First-principles data

## orthorhombic ZrSi2 (Cmcm), C49 structure with c < a < b, shearing of (100) planes toward [001], other stresses fully relaxed
r²SCAN results
remark: past the first instability in r2SCAN
d_min(Si–Si) at peak stress (neighbor pairs of the unstrained lattice): 2.38 Å
longest Si–Si bond length at peak stress (bonds as defined in the unstrained crystal): 3.05 Å
shortest Zr–Si bond length at peak stress among bonds present in the unstrained crystal: 2.57 Å
length of the longest original Zr–Si bond at the stress maximum: 3.16 Å